1. Ba$_4$Nb$_2$TeO$_{12}$ in R3m, antimony atom occupying a tellurium lattice site (SbTe): HSE (remark: further charges may be stable) transition level (+/−) above E$_v$ 0.88 eV, transition level (+/−) below E$_c$ 3.55 eV